r2SCAN+rVV10 predicts that the reaction Si-CH3 + HF → Si-F + CH4 of one molecule with one Si-CH3 bond in a-SiC:H (42 at.% H, Si$_{40}$C$_{44}$H$_{60}$) (at one 1.88 Å bond picked as typical, with the attacked Si bonded to 4 C, and the leaving C to 3 H and 1 Si at angles of 106°, 108° and 120° to the bond, at the transition state) (remark: the glass is a bond-switching model) has an imaginary wavenumber with the rest of the glass held still of 589 cm-1, a distance from the attacked Si to the leaving C of 2.38 Å, a distance from the attacked Si to the molecule's F of 2.38 Å, a distance from the molecule's F to the transferred H of 1.30 Å and a distance from the leaving C to the transferred H of 1.24 Å.
r2SCAN+rVV10 predicts that the reaction Si-H + CH3OH → Si-OCH3 + H2 of one molecule with one Si-H bond in Si$_{44}$N$_{62}$H$_{26}$ model of a-SiN:H with 20% hydrogen content (at one 1.47 Å bond picked as typical, with the attacked Si bonded to H at 1.47, N at 1.70, N at 1.73 and N at 1.78 Å, and the leaving H to 1 Si, at the transition state) (remark: the glass is a bond-switching model) has an imaginary wavenumber with the rest of the glass held still of 1219 cm-1, a distance from the attacked Si to the leaving H of 1.71 Å, a distance from the attacked Si to the molecule's O of 1.82 Å, a distance from the molecule's O to the transferred H of 1.17 Å and a distance from the leaving H to the transferred H of 1.06 Å.